Computed values

[r²SCAN+rVV10] Mg4NiO5 in C2/m, (100) surface, 17.1 Å film: E_vac − E_CBM = 4.26 eV
[HSE06+D3(BJ)] m-GaTe, Cl incorporated on the Te sublattice (site 3 of 3), substitution level 1/18: theoretical maximum bandgap in the neighbourhood of the Fermi energy = 1.417 eV, theoretical energy gap between occupied and unoccupied states = 0.000 eV [measured: undoped GaTe (layered, C2/m): band gap 1.8 eV (0 K)]
[r2SCAN] KTlI2 in R-3m, Pb incorporated on the Tl sublattice, substitution level 1/7: energy of substitution = 1.80 eV
[PBEsol] VAu6Ag in P4/mmm, neutral missing Au atom (next to 8 Au and 4 V), 32-atom simulation cell: average DOS within approximately ±0.4 eV of the Fermi level = 0.728 states/eV per atom, total magnetization of the cell = 0.000 μ_B, largest atomic spin magnetic moment = 2.411 μ_B